First-principles data

low-density amorphous InGaZnO4 (5.24 g/cm³), In atom (with a share of the trapped electrons; neighbours O at 2.12, 2.12, 2.16 and 2.50 Å; nearest metal Zn at 2.69 Å; 1.7 Å from the defect) at an O vacancy holding one H (charge -1; as H on metal; the missing O was bonded to 2 In and 2 Zn; nearest metals In at 1.7 Å, Zn at 1.8 Å, In at 2.1 Å, Zn at 2.3 Å and Ga at 3.4 Å) / HSE06 ΔSCF on r²SCAN geometries (remark: not checked against measurements; a learned potential made the glass; it may ionize in a larger cell; metals trap two of the electrons, and in HSE06 such forms are almost never as stable as charge +1; without the cell's charged background, about 0.2 eV higher per unit of positive charge) / In 3d core-level binding energy shift relative to the In average in the defect-free film -0.83 eV